compound; case; theory; remark; ¹⁷O QCC (C_Q) [MHz]
non-crystalline In-Ga oxide of metal composition In:Ga = 1:5; "O atom (bonded to 3 Ga; 3.00 Å from the defect) at interstitial H (charge -1; as a hydroxyl; nearest metals Ga at 2.4 Å, Ga at 2.7 Å, In at 2.7 Å, Ga at 2.9 Å and Ga at 3.6 Å)"; HSE06 on r2SCAN geometries; "such values missed their lab check; a learned potential made the glass; metals trap two of the electrons, and in HSE06 such forms are almost never as stable as charge +1; includes a lasting rearrangement of the glass"; 5.60